Q: What does AM05 give for a Ge$_{Al}$ center (site 4 of 4) in Al4 As1 Ga4 Sb7 (Cm) (1 in 12) (remark: doubtful: it includes the strain energy of another functional's geometry)?
A: The substitution energy is 0.8 eV.

Q: What does MACE-MPA-0 (machine-learned potential) give for a Zn$_{Ge}$ center (site 1 of 2) in α-germanium nitride (1 in 12)?
A: The substitution energy is 2.6 eV.